Simulation summary

Compound & Case & Theory & Remark & Shortest Ru-Ru bond distance [Å] & Longest Ru–Ru bond length [Å] & Length of the shortest ruthenium–carbon bond to the adsorbate [Å] & max. Ru-C bond length (substrate-adsorbate) [Å] & Ru–Ru bond distance to the adsorbed species [Å] \\
\hline
Ru(0001) (clean surface) & surface Ru atom (bonded to 9 Ru, and to 2 C and Ru of the adsorbate; level with the adsorbate-free surface's top heavy atom) beside reacted tricarbonyl(1,3-cyclohexadiene)ruthenium (split into C8H8O2Ru (on Ru) and CO (on Ru)), surface coverage 0.99 nm⁻² & r²SCAN+rVV10 & other products may be lower & 2.58 & 2.82 & 2.18 & 2.33 & 2.55 \\